Y12Co6Ag in #204 was studied in r2SCAN, where its V/N equals 24.0 Å3/atom.